Calculated properties

formula	space group	method	permittivity at 633 nm (ε1)	permittivity at 633 nm (ε2)
Sr2NiSb2	C2/m	r2SCAN+rVV10	3.6	12
Y4Rh3Cu	P4/mmm	DFT-r2SCAN	-4.0	9.3
Au2YCa	#38	DFT-r2SCAN	-6.1	9.3
AuCu4Gd	#216	DFT-r2SCAN	8.5	16
GaPtMgCa	#38	DFT-r2SCAN	-6.1	12
CuPt2Mg8	#12	DFT-r2SCAN	-19	14
Rh2Hf	#65	DFT-r2SCAN	4.6	23
BaNiO3-type TiBaSe3	-	r2SCAN+rVV10	6.1	7.3
Au2Hf2Mg	#127	DFT-r2SCAN	-3.6	22
ZrGaAl	Pnma	DFT-r2SCAN	4.5	24
TbS2	P4/nmm	DFT-r2SCAN	-0.24	1.3
Al2In9Sr3	#71	DFT-r2SCAN	-7.9	29
PdAuSe2	R-3m	DFT-r2SCAN	3.9	16
Y2IrCuC	P4/mmm	DFT-r2SCAN	2.4	13
TaTi3	#25	DFT-r2SCAN	0.45	27
BiNi2Sc2	#127	DFT-r2SCAN	1.7	23
Sn5CaSr2	#63	DFT-r2SCAN	3.4	26
Ga2ZnIr2NiZr3	#38	DFT-r2SCAN	5.5	25
Ag3RhCa2	#166	DFT-r2SCAN	-6.6	22
GaPt	#62	DFT-r2SCAN	-2.4	16
Sn4Ni3Th3	#220	DFT-r2SCAN	10	19
ZnNi10P3	#164	DFT-r2SCAN	-4.1	19
La3AlO	Pm-3m	r2SCAN+rVV10	-12	22
InAuCa	#189	DFT-r2SCAN	-11	19